Calculated properties

clean m-ZrO2(-111), surface O atom (bonded to 2 Zr, and to Mo of the adsorbate; 0.2 Å above the adsorbate-free surface's top heavy atom) beside intact adsorbed MoO2Cl2, coverage 0.75 × 10¹⁴ cm⁻² | r2SCAN on r2SCAN+rVV10 geometries (remark: at best metastable, as a reacted form is lower) | atoms-in-molecules (AIM) charge on O in the ground state -1.14 e | Q_Bader of O (final state, incl. core-hole charge) -0.74 e
H-covered Cu(111) at a coverage of 27.3 H atoms/nm², starting from the clean surface, reaction 1/2 H2(g) → H(surface), surface unit cell of 0.66 nm² | r2SCAN+rVV10 (remark: this method missed its lab check; a rebuilt layer, which a real surface needn't reach) | average reaction energy from zero to this coverage -0.03 eV | mean differential reaction energy over the coverage step from 18.2 per nm² to this coverage 0.38 eV
SiO2(0001) (α-quartz, 9.7 geminal silanols per nm² as prepared) after adsorption of HCl to a coverage of 1.4 per nm², surface unit cell of 1.44 nm² | r2SCAN+rVV10 | valence band edge of the slab, referenced to the vacuum level -8.47 eV | E_CBM − E_vac of the slab -2.14 eV
gaseous SeCl(NHMe) | PBE0-D3(BJ) | Se-Cl bond length (central atom to ligand) 2.215 Å | Se-N bond length (central atom to ligand) 1.776 Å | central Se atomic charge from intrinsic atomic orbitals 0.42 e | QTAIM atomic charge q(Se) at the central atom 0.71 e
clean W(110) surface, C atom (bonded to 3 H and Si; one of 3 alike) of intact adsorbed SiMe3(OMe), coverage 0.88 × 10¹⁴ cm⁻² | PBEsol ΔSCF on r2SCAN+rVV10 geometries (remark: not checked against measurements; the hole is probably overscreened in this small cell; a charge-transfer final state, so the main line may lie higher) | core-level C 1s binding-energy shift (relative to C bonded to 3 H and Si in gaseous SiMe3(OMe), after adding the adsorbate-free surface's work function) 0.26 eV
reaction Co(Me-amd)2* → Co(Me-amd)* + Me-amd* on Si-terminated CoSi2(111), Me-amd: N,N'-dimethylacetamidinate | RPBE//rev-vdW-DF2 (remark: this method puts whole depositions too far uphill) | surface reaction energy ΔE, each adsorbate in its own cell -1.37 eV
Mn impurity at the hcp Ru (11-21)[1-100] symmetric tilt GB, solute in place of Ru, solute density per area 2.39 nm⁻² | PBEsol + Landauer transport (remark: the same calculation in r2SCAN missed its lab check on pure metals' clean boundaries; the functionals differ widely on the added resistance; what a magnetic solute adds depends strongly on the functional; may not be converged) | spin-up areal resistance 0.862 fΩ m² | spin-down specific resistance 0.921 fΩ m²
Au (No. 225), germanium on a gold site at a coherent twin boundary (CTB) on (111) | DFT-r2SCAN (remark: not checked against measurements) | segregation energy at the site closest to the fault plane (negative = bound) -0.026 eV
bare TiN(100), reaction [C5H7O2]* + Ru(PhEt)(Et-chd) → [C5H7O2]Ru(PhEt)* + Et-chd (Ru(PhEt)(Et-chd) = (1-ethyl-1,4-cyclohexadiene)(ethylbenzene)ruthenium) at a full inhibitor layer of acetylacetone (enol) (bound by Hacac → C5H7O2* + ½ H2; 3.4 per nm²), less one molecule per cell,, 1.78 nm² cell | rev-vdW-DF2//r2SCAN+rVV10 (remark: not checked against measurements; a higher saddle may lie on the way; from a constrained structure, not a true saddle; its electronic state is in doubt) | barrier height measured from the adsorbed state 2.46 eV
Mo-doped monoclinic Hf0.5Zr0.5O2 (P21/c) with 12.5% of cation sites doped and charge-compensating cation vacancies on 6.25% of cation sites, fully relaxed, single Zr14Hf12Mo4O64 SQS | r2SCAN+rVV10 | density 7.284 g/cm^3 | effective infrared-active mode frequency 334 cm^-1
clean Pt(111) surface, one impact of a neutral 14.3 eV Xe atom, target at 0 K, bombarded at 45° to the normal, line of incidence 1.72 and 1.99 Å from two Pt atoms in the top surface plane, depth zero at the highest host atom, negative on the vacuum side | r2SCAN molecular dynamics (remark: one trajectory, not a mean) | ΔPE at 80.5 fs 3.75 eV | ΔPE at 90.9 fs 3.24 eV | ΔPE at 127.8 fs 3.67 eV | ΔPE at 164.5 fs 2.93 eV | ΔPE at 218 fs 3.11 eV | ΔPE at 253.7 fs 3.06 eV
bilayer of α-In2Se3-type In2S3 (fourfold side up) on α-In2Se3-type In2S3 (fourfold side down) sliding from AbBcA BaCcB to AbBcA CbAaC stacking, sites labeled bottom to top, uppercase for anions and lowercase for cations | DFT (LDA) (remark: not checked against measurements; a layer's own planes slip at some shifts, so it may keep its form only by symmetry) | lattice constant (fixed at the monolayer value) 3.824 Å | shift in the vacuum electrostatic potential step, Δ(V_above − V_below) -35.2 mV | switchable 2D polarization (half the absolute change in out-of-plane dipole moment per unit area) 0.156 pC/m | maximum shear stress along the interlayer sliding path 404 MPa
gaseous ZnCl2(PMe3), name: dichloro(trimethylphosphine)zinc | ωB97X-D3(BJ) | Hirshfeld partial charge on zinc 0.39 e | Hirshfeld atomic charge of each Cl -0.38 e | Hirshfeld charge on the trimethylphosphine ligand 0.37 e
CH3N(C)CH2CCH* dissociation into CH3N(C)CH2C* and CH* on Ni(111) | rev-vdW-DF2 (remark: this method missed its lab check) | Ea from the adsorbed reactant 1.18 eV
H2O2 + GeH(OH)(GeH3)2 → H2O + GeH(OH)(GeH3)(OGeH3) (in water), undissociated solutes at 1 mol L⁻¹ in pure water, no explicit solvent molecules | ωB97M-V/SMD//B3LYP-D4 (remark: checked against only a few measurements) | reaction free energy at 25 °C -367.7 kJ mol⁻¹ | change in electronic energy on reaction -383.4 kJ mol⁻¹
zinc-blende Ge0.5Si0.5, Cu_{Ge} center | DD-RSH-CAM (remark: this method missed its lab check on levels) | ZPL energy for hole capture by the -2 charge state 0.68 eV | Franck–Condon relaxation energy on hole trapping by the -2 charge state 0.11 eV | mean phonon energy ħω for hole capture at q = -2 36 meV | lower limit of the Huang-Rhys parameter for hole capture at q = -2 3.0 | classical activation energy for non-radiative capture of a hole by the defect with charge -2 0.75 eV | PL peak position for radiative hole capture by the -2 charge state 0.57 eV
dissociation of adsorbed CH2CHCH into CHCHCH* and H* on Si-terminated NiSi2(111) | optB88-vdW//rev-vdW-DF2 (remark: not checked against measurements) | surface reaction energy ΔE, each adsorbate in its own cell 0.32 eV
gas-phase reaction Al(MeCp)Cl2 → Al(MeCp)Cl + Cl | optB88-vdW//PBE0-D3(BJ) (remark: not checked against measurements) | ΔrH(298 K) 450.4 kJ mol⁻¹
reaction Mo((CH3)3CN)(N(CH3)2)* → Mo((CH3)3CN)* + N(CH3)2* on Mo(321) | harmonic transition-state theory on rev-vdW-DF2 (remark: this method missed its lab check on barriers) | lg(k_rev/s⁻¹) at 300 °C, site-normalised, unit coverages 2.3
hydroxylated m-HfO2(-111) slab with 2.3 singly coordinated and 2.3 bridge-bonded OH groups per nm² of surface, surface Hf atom (bonded to 6 O, and to O of the adsorbate; 1.6 Å below the adsorbate-free surface's top heavy atom) beside the adsorbed product of the step (O)2HfCl2* + H2O → (O)2HfCl(OH)* + HCl (earlier: HfCl4 binds at O-H and loses Cl as HCl, then the grafted group loses Cl as HCl to another O-H), coverage 0.76 × 10¹⁴ cm⁻² | HSE06 ΔSCF on r2SCAN+rVV10 geometries (remark: its lab check passed, but had no case like this; the product may have lower forms; less sure for a transition metal in a compound) | Hf 4f7/2 core-level shift with respect to the substrate line 0.34 eV
LaSi2 (No. 141), V_LaV_Si | r2SCAN + transition-state theory with r2SCAN vibrations (remark: this method missed its lab check on diffusion in compounds; a lower path may exist) | log₁₀(Dd / cm² s⁻¹) of the defect itself at 300 °C, perpendicular to the c axis -18.6
WSi2 (No. 139), Mg_{Si} center, chemical potentials bounded by the elemental phases or spontaneous vacancy formation, competing compounds not considered | PBEsol on r2SCAN geometries (remark: not checked against measurements; may not be converged with the cell's size) | E_sol(Mg), W-rich, μ_Mg = E_bulk(Mg) 0.77 eV | E_sol(Mg), Si-rich, μ_Mg = E_bulk(Mg) 1.44 eV
the gas-phase dissociation CH2(SiMe3)2 → (CH3)3SiCH2Si(CH2)(CH3)2 + H, parent molecule: bis(trimethylsilyl)methane | ωB97M-V//ωB97X-D3(BJ) (remark: not checked against measurements) | dissociation energy at 0 K 4.30 eV
4H-SiC (No. 186), Ti_{Si}–v_{Si} pair, 4H polytype, charge -2, spin 1, on the hexagonal site of Si and the quasi-cubic site of Si, about Cs symmetry, nucleus: Si with 4 C at 1.84 to 1.91 Å, 3.65 Å from the atom with the most spin | DD-PBE0 on HSE06 geometries (remark: the isotropic part lacks core polarization) | isotropic hyperfine constant a(²⁹Si) 11.1 MHz | anisotropic part b of the silicon-29 hyperfine interaction (where A∥ = a + 2b) 0.08 MHz
F-loss channel forming Hf(OH)2⁻ in DEA to gaseous HfF(OH)2 | PBE0-D3(BJ)//ωB97X-D3(BJ) (remark: not checked against measurements) | minimum energy thermochemically required for the reaction at 0 K 6.47 eV
Si(100)-(2×1), with one NH2 and one H on each dimer, and every NH2 on the same side of the row, band of the symmetric N-H stretch of NH2 bonded to Si (the lower in wavenumber of 2 such; one mode per cell) at the reacting site after the step N-H* + MoO2Cl2 → N-MoO2Cl* + HCl, 1.2 nm² cell | rev-vdW-DF2 (remark: the product may have lower forms) | harmonic vibrational frequency 3350 cm^-1
reaction YS(g) → Y(g) + S(g) | PBE0-D3(BJ)//ωB97X-D3(BJ) (remark: not checked against measurements; an atom's spin-orbit lowering may be too small) | dissociation energy at 0 K 5.48 eV
wurtzite ZnO (P63mc), interstitial Li, in the growth that favours it most, with chemical potentials relative to the elements of -1.38 eV for Li | r2SCAN with HSE06 band edges (remark: a lower state may be missing; not checked against measurements) | formation energy in the +1 charge state with the Fermi level at the valence band maximum -1.56 eV | defect formation enthalpy with the Fermi energy at midgap -0.29 eV
amorphous form of InGaZnO4, Zn atom (bonded to 5 O; 3.85 Å from the defect) at an O vacancy (charge 0; the missing O was bonded to 3 In and 1 Ga; nearest metals Ga at 1.4 Å, In at 1.9 Å, In at 2.2 Å, In at 2.6 Å and Ga at 3.4 Å) | DFT-r2SCAN (remark: not checked against measurements; a learned potential made the glass; with the core hole its sign may differ) | initial-state contribution to the Zn 1s binding energy shift from the average over Zn atoms in the defect-free film 0.23 eV | Zn 1s BE shift (initial state only, same atom, defective minus pristine) -0.02 eV
the gas-phase dissociative electron attachment e⁻ + RuH2F2 → RuHF2 + H⁻ | B2GP-PLYP-D3(BJ)//ωB97X-D3(BJ) (remark: not checked against measurements) | minimum energy thermochemically required for the reaction at 0 K 1.84 eV
amorphous In-Ga-O with In:Ga = 3:1, O atom (neighbours Ga at 1.88 Å (which has 5 O), In at 2.13 Å (4 O), In at 2.15 Å (7 O); 3.18 Å from the defect) at interstitial H (charge -1; as H on metal; nearest metals In at 1.8 Å, In at 2.0 Å, Ga at 3.3 Å, Ga at 3.4 Å and Ga at 3.5 Å) | LAK ΔSCF on r2SCAN geometries (remark: not checked against measurements; a learned potential made the glass; usually not the lowest form at this charge; includes a lasting rearrangement of the glass; without the cell's charged background, about 0.2 eV higher per unit of positive charge) | ΔEB(O 1s) with respect to the pristine-film O average -0.46 eV
a regular Si-Si bond near the interface of SiO2 on Si(001), 0.2 Å into the amorphous SiO2 from interface 2, total charge 0, reaction: Si-Si + H2 → Si-H + H-Si | r2SCAN + harmonic transition-state theory (remark: one path at one site in one model; a route with other bond changes is lower; only H's modes are counted; no tunnelling; not checked against measurements) | forward kinetic isotope effect, kH/kD, at 125 °C 2.1 | forward kinetic isotope effect, kH/kD, at 400 °C 2.0 | kH/kD for the reverse reaction at 125 °C 2.7 | kH/kD for the reverse reaction at 400 °C 1.9